Simulation summary

Task: estimate the DFT (r2SCAN) result for a Hᵢ center in Ta₃Al₂C in P4₁32.
Answer: binding energy of a single interstitial H atom -0.61 eV, relaxation volume of one H interstitial 2.2 Å³ and ΔM_tot of the cell on adding one H atom 0.00 μ_B

Q: What does DFT (r2SCAN) give for the (010) surface of Mg7CdZn16S24 in Pm?
A: The surface energy per unit area is 0.49 J/m^2.

Q: What does DFT (r2SCAN) give for a neutral V_Hg center in ordered Mg₀.₅Hg₀.₅Se in I4̄2d?
A: The change in total cell magnetization due to one vacancy is 0.00 μ_B.

Task: estimate the DFT (r2SCAN) result for KErZnO₃ in Cmcm (remark: 4f moments left out).
Answer: total magnetic moment per atom 0.00 μB/atom